α-quartz SiO2 (P3221), Ge on Si's site next to Mg on Si's site, charge -2, atom: Ge with 4 O at 1.68 to 1.78 Å, part of the defect by r2SCAN meta-GGA => net Bader charge on Ge in the ground state 2.50 e
ZrO2 (polar orthorhombic Pca2₁) doped with Dy on 18.8% of the cation sublattice and charge-balanced by vacancies on 4.69% of O sites, zero stress, one Zr26Dy6O61 special quasirandom structure (SQS) by HSE06 hybrid DFT (remark: not checked against measurements; the polar phase is strongly distorted; a more distorted form of the stress-free polar phase is lower) => average ion-clamped dielectric constant ε∞ 4.48